First-principles data

Compound, System, Method, Remark, Mean d(cation–H2O) for H2O bonded to 2 cations on the face with lower E_vac [angstrom], Average partial charge (Bader) on H2O attached to 2 cations on the face where the vacuum level is lower [e]
free-standing (001) slab of tetragonal (P42/nmc) Hf0.5Zr0.5O2 with 2 cation layers, "indexing cell: 3.6 × 3.6 × 5.2 Å, cation order: alternating Hf/Zr planes, H2O coverage: 2 per 26 Å² cell on each face", r2SCAN+rVV10, not checked against measurements; it may have no barrier to the lower form; sensitive to the arrangement of H; only metastable, 2.38, 0.00